The reaction H* + H* → H2(g) (recombinative desorption) at an adatom and the nearest rest atom (Ge-H and Sn-H) on otherwise clean Ge(111)-(2×2) with adatoms (1.66 nm² surface cell) was studied in r2SCAN+rVV10, where its zero-point energy correction to the activation energy equals -0.07 eV and its zero-point vibrational contribution to the energy of reaction to the separated products equals -0.10 eV.

single Nb atom on freestanding 1T-TiS2 monolayer with one S vacancy in the top S layer (where the adatom comes to rest after approaching the upper face) was studied in r2SCAN+rVV10, where its Bader partial charge of niobium equals 0.81 e, its site-projected moment of Nb (Hirshfeld scheme) equals 1.16 μ_B, its net spin moment equals 1 μ_B, its minimum Nb–S distance equals 2.36 Å and its minimum Nb–Ti distance equals 2.78 Å.